First-principles data

RPBE gives diffusion of Zn along the Σ11 (113)[1-10] symmetric tilt GB in fcc Ir (remark: the same calculation in r2SCAN missed its lab check) a segregation energy from its most stable site in bulk Ir (negative if bound) of -0.23 eV.